When Ni on the Pd site in Ir2 Pd1 Y3 (#12) (on 1 of 4 sublattice sites) is calculated with SevenNet-l3i5 (machine-learned potential), the substitution energy is 1.1 eV.

When N on the S site in Na3 O3 S1 V1 (#161) (on 1 of 4 sublattice sites) is calculated with DFT-PBEsol (remark: doubtful: two programs disagree under PBEsol), the substitution energy is 3.6 eV.

We ran r2SCAN+rVV10 on Cu on the Ir site (site 2 of 4) in monoclinic BaIrO₃ (#12) (on 1 of 6 sublattice sites) (remark: doubtful: it includes the strain energy of another functional's geometry) and found that its substitution energy is 0.2 eV.

When Co substituting for Fe in V6FeIr (Pm-3) (1 in 4) is calculated with DFT-PBEsol, the substitution energy is 0.0 eV.

We ran PET-OMAD-S (machine-learned potential) on Lu on the Sn site in A15 Ta₃Sn (on 1 of 8 sublattice sites) and found that its substitution energy is 1.9 eV.

We ran DFT-r2SCAN on Ag on the Sr site in Sc2 Sr1 Te4 (#11) (on 1 of 4 sublattice sites) and found that its substitution energy is 4.5 eV.

When Ag on the W site in Ge2 W1 (#139) (on 1 of 9 sublattice sites) is calculated with DFT-HSE06 (remark: doubtful: it includes the strain energy of another functional's geometry), the substitution energy is 2.4 eV.

We ran DFT-PBEsol on Zr on the Ca site in Al2 Ca1 O4 (#11) (on 1 of 4 sublattice sites) and found that its substitution energy is 3.5 eV.

We ran SevenNet-l3i5 (machine-learned potential) on N substituting for O in AgSO4 (I-4) (1 in 16) and found that its substitution energy is 3.6 eV.

We ran PET-OMat-S (machine-learned potential) on Cd on the Cu site (site 1 of 3) in Ag5 Cu3 (#99) (on 1 of 12 sublattice sites) and found that its substitution energy is -0.1 eV.

When Si on the C site in Au1 C1 Ti3 (#221) (on 1 of 8 sublattice sites) is calculated with DFT-HSE06, the substitution energy is 5.0 eV.

We ran r2SCAN+rVV10 on Cr substituting for Mn (next to 4 Mn and 4 Sn) in Mn2CoSn (F-43m) (1 in 16) (remark: doubtful: it includes the strain energy of another functional's geometry) and found that its substitution energy is 0.5 eV.